First-principles data

| Formula | Symmetry | System | Functional | Result |
|---|---|---|---|---|
| GeSiN2O | Cm, no. 8 | +1.5% biaxial strain parallel to (001), zero out-of-plane strain | PBEsol | strain energy per atom 5.119 meV/atom; mean in-plane stress (negative in compression) 4.256 GPa |
| zinc-blende Si0.5Ge0.5 | - | [001]–[110] shear strain: +2.4% | r2SCAN | strain energy per atom 2.981 meV/atom; shear stress τ 1.863 GPa |
| Cu2HgSiSe4 | I-42m, no. 121 | biaxially strained by -4.5% in the (001) plane | PBEsol | strain energy per atom 21.53 meV/atom; mean in-plane stress (negative in compression) -3.615 GPa |
| TiAs2S6 | R3, no. 146 | biaxially strained by -0.75% in the (0001) plane | r²SCAN+D3(BJ) | strain energy per atom 0.692 meV/atom; mean in-plane stress (negative in compression) -0.641 GPa |
| ZB indium(III) phosphide | - | [110]–[001] shear strain: +1.2% | GFN1-xTB (tight binding) | strain energy per atom 0.397 meV/atom; shear stress τ 0.403 GPa |
| Ba3MoO6 | C2/m | +1.5% biaxial strain in the (001) plane | AM05 | strain energy per atom 2.181 meV/atom; mean in-plane stress (negative in compression) 1.480 GPa |
| TaSi2 (tantalum disilicide) | Fddd, no. 70 | [100]–[001] shear strain: +6.75% | SevenNet-0 (machine-learned potential) | strain energy per atom 12.95 meV/atom; shear stress τ 4.201 GPa |
| wurtzite boron phosphide | P63mc, no. 186 | uniaxial strain ε = +0.8% along [11-20] | GFN1-xTB (tight binding) | strain energy per atom 0.801 meV/atom; stress along the uniaxial loading direction (positive for tension) 2.672 GPa |
| MnPt5 | Cmmm, no. 65 | biaxially strained by -2% in the (010) plane | PET-OMat-S (machine-learned potential) | strain energy per atom 8.804 meV/atom; mean in-plane stress (negative in compression) -4.997 GPa |
| zinc-blende ZnS | F-43m, no. 216 | +2% biaxial strain parallel to (110), zero out-of-plane strain | PBEsol | strain energy per atom 6.958 meV/atom; mean in-plane stress (negative in compression) 3.429 GPa |
| ordered AlP0.4As0.6 | I-4m2, no. 119 | biaxially strained by +2% in the (110) plane | r2SCAN | strain energy per atom 6.674 meV/atom; mean in-plane stress (negative in compression) 2.389 GPa |
| ordered AlAs0.4P0.6 | R3m, no. 160 | biaxially strained by +1.5% in the (0001) plane | PBEsol | strain energy per atom 5.128 meV/atom; mean in-plane stress (negative in compression) 2.512 GPa |
| Sr2GeO4 | I4/mmm | +0.5% biaxial strain in the (001) plane | r2SCAN | strain energy per atom 0.374 meV/atom; mean in-plane stress (negative in compression) 1.177 GPa |
| 1T-platinum(IV) sulfide | - | biaxially strained by +3% in the (10-10) plane | GFN1-xTB (tight binding) | strain energy per atom -26.85 meV/atom; mean in-plane stress (negative in compression) 4.984 GPa |
| B2NP | P-4m2, no. 115 | biaxially strained by -1% in the (001) plane | GFN1-xTB (tight binding) | strain energy per atom 2.723 meV/atom; mean in-plane stress (negative in compression) -5.008 GPa |
| beta′-molybdenum(VI) oxide | P21/c, no. 14 | [010]–[001] shear strain: +2.25% | PET-MAD-S 1.6 (machine-learned potential) | strain energy per atom 1.126 meV/atom; shear stress τ 1.161 GPa |
| MgAgCl3 | R-3, no. 148 | biaxially strained by +1.5% in the (0001) plane | PBEsol | strain energy per atom 1.765 meV/atom; mean in-plane stress (negative in compression) 0.887 GPa |
| ordered In0.6Al0.4As | R3m, no. 160 | uniaxial strain ε = +4.5% along [0001] | GFN1-xTB (tight binding) | strain energy per atom 8.830 meV/atom; stress along the uniaxial loading direction (positive for tension) 2.770 GPa |
| NaLiCdTiO4 | I-4, no. 82 | biaxially strained by +3% in the (001) plane | r2SCAN | strain energy per atom 2.897 meV/atom; mean in-plane stress (negative in compression) 1.141 GPa |
| In5GaP5As | P3m1, no. 156 | biaxially strained by +1% in the (11-20) plane | r2SCAN | strain energy per atom 2.160 meV/atom; mean in-plane stress (negative in compression) 1.356 GPa |
| BeCdSe2 | P-4m2, no. 115 | +1% biaxial strain parallel to (001), zero out-of-plane strain | WC | strain energy per atom 1.746 meV/atom; mean in-plane stress (negative in compression) 1.280 GPa |
| NbAsP | C2/m | +2.4% shear strain between [001] and [010] | HSE06 | strain energy per atom 3.573 meV/atom; shear stress τ 2.829 GPa |
| ordered Ga0.5Al1.5PBi | R3m, no. 160 | biaxially strained by +1.5% in the (0001) plane | HSE03 | strain energy per atom 4.483 meV/atom; mean in-plane stress (negative in compression) 1.829 GPa |
| InSbS4 | P2/m, no. 10 | -1.5% axial strain along [010] at fixed cross-section | optPBE-vdW | strain energy per atom 2.044 meV/atom; stress along the uniaxial loading direction (positive for tension) -1.713 GPa |